We ran HSE06+SOC on ordered GeTe0.875Se0.125 (R3m, no. 160) and found that its Seebeck coefficient at zero doping and 300 K with 1/τ(E) ∝ DOS(E) is -635 uV/K, its Seebeck coefficient at zero doping and 600 K with 1/τ(E) ∝ DOS(E) is -270 uV/K and its Seebeck coefficient at zero doping and 900 K with 1/τ(E) ∝ DOS(E) is -125 uV/K.

When Ba4KSb3O (I4/mcm, no. 140) is calculated with r2SCAN+SOC (remark: The undoped crystal's own electrons and holes change the coefficient by 10 μV/K or more up to 10¹⁸ per cm³ at 900 K, and the second set's often at heavier doping and lower temperature too. Those values hang on the gap, and on giving electrons and holes the same relaxation time. r2SCAN usually makes a gap too narrow. HSE06 gives these bands a gap of 1.59 eV), the Seebeck coefficient at zero doping and 600 K with 1/τ(E) ∝ DOS(E) is -868 uV/K and the Seebeck coefficient at zero doping and 900 K with 1/τ(E) ∝ DOS(E) is -655 uV/K.

When beta-silicon triboride is calculated with r2SCAN+SOC, the Seebeck coefficient at zero doping and 900 K with 1/τ(E) ∝ DOS(E) is -252 uV/K.

When 2H-silver cobalt oxide (P6_3/mmc, no. 194) is calculated with r2SCAN+U+SOC, the Seebeck coefficient at zero doping and 900 K with 1/τ(E) ∝ DOS(E) is -923 uV/K.